Calculated properties

When ordered Hg0.25Zn0.75S (space group P-43m) is calculated with derived from a search for surface states (r2SCAN+rVV10), the surface-to-bulk band gap ratio (semilocal DFT) is 94 %.
When Ga2InN3 (space group Cmc21) is calculated with derived from a search for surface states (r2SCAN+rVV10) (remark: may differ on a face or cut of like energy), the surface-to-bulk band gap ratio (semilocal DFT) is 83 %.
We ran derived from a search for surface states (r2SCAN+rVV10) on Al2Ag2Te3S (space group C2) (remark: may differ on a face or cut of like energy) and found that its surface-to-bulk band gap ratio (semilocal DFT) is 100 %.
We ran derived from a search for surface states (r2SCAN) on AlGaAsP (space group I212121) (remark: may differ on a face or cut of like energy) and found that its surface-to-bulk band gap ratio (semilocal DFT) is 75 %.
We ran derived from a search for surface states (r2SCAN+rVV10) on ordered CdTe0.875S0.125 (space group F-43m) and found that its surface-to-bulk band gap ratio (semilocal DFT) is 100 %.
We ran derived from a search for surface states (r2SCAN) on ZnSrAsF (space group P4/nmm) and found that its surface-to-bulk band gap ratio (semilocal DFT) is 82 %.
We ran derived from a search for surface states (r2SCAN) on MgCdGe2P4 (space group I-4) (remark: may differ on a face or cut of like energy) and found that its surface-to-bulk band gap ratio (semilocal DFT) is 60 %.
When ZnCdCu4Si2S8 (space group P-42m) is calculated with derived from a search for surface states (r2SCAN), the surface-to-bulk band gap ratio (semilocal DFT) is 100 %.